{"formula": "LaTiNi", "sg": "#62", "xc": "HSE12s", "volume [A^3/atom]": 20.7}
{"formula": "Ni2GaS3", "sg": "Cm", "case": "Cm order", "xc": "r2SCAN meta-GGA", "volume [A^3/atom]": 16.4}